Computed values

trigonal YAl5N6 (P3m1), (11-20) biaxial strain, ε∥ = +4.5%, ε⊥ = 0
functional: PBE
mean distance to the nearest neighbour: 1.995 Å
shortest distance from Y to its first shell of neighbours: 2.161 Å
longest distance from Y to its first shell of neighbours: 2.471 Å